Simulation summary

Within rev-vdW-DF2, the reaction ScCp2Cl* → ScCp2* + Cl* on Sc/Si-terminated ScSi(010) (axes c < a < b) is found to have a r(Sc···Cl) of the scissile bond in the transition structure of 3.53 Å, a rigid-slab imaginary frequency at the first-order saddle point, given as a positive number of 69 cm-1, a q_Bader(ads) at the TS of -0.95 e and a ZPE correction to the forward barrier of -0.02 eV.